crystal & symmetry & case & functional & mean isomer shift against CaSnO3 or SnO2 [mm/s] \\
\hline
GeNi$_{12}$Sn$_3$ & P4/mmm, No. 123 & Sn-119 Mossbauer data & r²SCAN & 1.41 \\
C$_3$Nb$_2$Sc$_4$Sn$_3$ & C2/c, No. 15 & Sn-119 Mossbauer data & r²SCAN & 2.13 \\
CoSn$_8$ & P$\bar{6}$2m, No. 189 & Sn-119 Mossbauer data & r²SCAN & 2.68 \\
CaLa$_2$Sn$_5$ & Cmcm, No. 63 & Sn-119 Mossbauer data & r²SCAN & 2.17 \\
Ca$_4$ScSn$_3$ & I4/mcm, No. 140 & Sn-119 Mossbauer data & r²SCAN & 1.84 \\
CaCuSn$_2$ & Immm, No. 71 & Sn-119 Mossbauer data & r²SCAN & 2.12 \\
Au$_2$SbSn$_2$ & Cc, No. 9 & Sn-119 Mossbauer data & r²SCAN+rVV10 & 2.37 \\
Ni$_2$Sn$_3$Y & I4/mmm, No. 139 & Sn-119 Mossbauer data & r²SCAN & 1.80 \\